DFT results

GFN1-xTB (tight binding) run on GeSi7 [P3m1], under biaxial strain of -0.5% in the (10-10) plane finished: energy difference ΔE with respect to the unstrained lattice = 0.591 meV/atom, average in-plane normal stress (+ tensile, − compressive) = -0.857 GPa
MACE-MPA-0 (machine-learned potential) run on Cd4Zn2Se2Te3S [P1], under biaxial strain of +2% in the (100) plane finished: energy difference ΔE with respect to the unstrained lattice = 5.822 meV/atom, average in-plane normal stress (+ tensile, − compressive) = 1.506 GPa